First-principles data

Calculations on the Ta–H complex (Ta_Hf–H_i) in ordered Hf0.5Zr0.5O2 (#7) (polar orthorhombic phase, Hf and Zr in alternate (001) planes, charge +1, spin 1/2, about C1 symmetry, nucleus: Hf with 7 O at 2.08 to 2.21 Å and 1 H at 2.44 Å, 3.85 Å from the atom with the most spin) with hybrid DFT (HSE06) (remark: this charge is never the stable one) yield a N↑ − N↓ in the atom's Voronoi cell of 0.005 electrons and a d contribution to the site's PAW-sphere spin magnetisation of 0.005 electrons.
Calculations on an F atom (bonded to Ti of the surface) of reacted ClF3 (split into ClF2 (on O) and F (on Ti)) on clean (101) face of TiO2 in the anatase structure (surface coverage 0.86 nm⁻²) with PBEsol ΔSCF on r²SCAN+rVV10 geometries (remark: its lab check passed, but had no case like this; other products may be lower) yield a BE(F 1s) relative to E_vac of the surface prior to adsorption (single-line experimental calibration) of 689.40 eV.
Calculations on the reaction In-O + H2 → In-H + H-O of one molecule with one In-O bond in amorphous phase of InGaZnO4 (single representative site, r(In–O) = 2.19 Å, 6 O on the attacked In, 4 In on the leaving O, angles to the bond 108°/112°/139°) with r²SCAN on r²SCAN+rVV10 geometries (remark: not checked against measurements; a learned potential made the glass; the search is unsure in glasses with a metal) yield an energy of the unreacted molecule adjacent to the bond vs. the isolated molecule and guest-free glass of 0.80 eV.
With r²SCAN+rVV10, we obtain for a freestanding (100)-oriented tetragonal HfO2 (P42/nmc) thin film with a thickness of 3 cation layers (3.6 x 3.6 x 5.2 Å reference cell for hkl, uncovered surfaces) (remark: not checked against measurements; the film left that phase as it relaxed, and what it became depends on the search) an excess stress per surface in the direction of the 5.16 Å cell edge (positive values tensile) of 0.20 N/m, an excess stress per surface transverse to the 5.16 Å cell edge (positive values tensile) of 3.38 N/m and a magnitude of the shear component of the excess stress per face along the 5.16 Å axis of 0.55 N/m.
With HSE06 on r²SCAN geometries, we obtain for an additional cobalt atom in the amorphous TiSi2O6 matrix (+1 charge state, Fermi level at the middle of the gap, averaged over supercells using the most stable site in each) (remark: not checked against measurements; a learned potential made the glass; charge or spin leaves the guest in some cells; the glass settled further in some cells) a solution energy (atomic Co reference) of -3.54 eV.
Calculations on the band of the in-plane vibration of H bonded to three Mo (mixed with the up-and-down vibration of H bonded to three Mo; 2 modes per cell) at the reacting site before the step SiH3* → SiH2* + H* (earlier: SiH4 dissociates at its bond to H) on clean Mo(110) surface (computational cell 1.1 nm² in area) with DFT (PBEsol) (remark: such values missed their lab check in r2SCAN+rVV10) yield an intensity-weighted mean harmonic frequency of 775 cm-1.
Calculations on Be on C's site next to Si on C's site in C (Fd-3m) (charge -1, spin 1/2, about C3v symmetry, nucleus: Be with 3 C at 1.61 Å and 1 Si at 1.86 Å, part of the defect, 1.86 Å from the atom with the most spin) with hybrid DFT (HSE06) yield an A_iso(⁹Be) of -18.3 MHz, an axial hyperfine constant (A∥ − a_iso)/2 of the ⁹Be nucleus of -5.51 MHz, a ⁹Be quadrupole coupling constant of 1.68 MHz, an asymmetry of the EFG tensor of 0.00, a N↑ − N↓ in the atom's Voronoi cell of 0.233 electrons and a local s-channel spin population (PAW-sphere projection) of 0.015 electrons.
With optB88-vdW on rev-vdW-DF2 geometries, we obtain for an ordered monolayer of the carboxylic acid C5H10O2 (R-COOH → RCOO* + ½ H2, R = butyl) on bare Ni(111) surface (4.81 molecules per square nanometre, with 1 in the computational cell) (remark: not checked against measurements; uncertain by about 0.2 μB) a spin moment of the ferromagnetic slab after coating minus that before of 0.2 μB per molecule.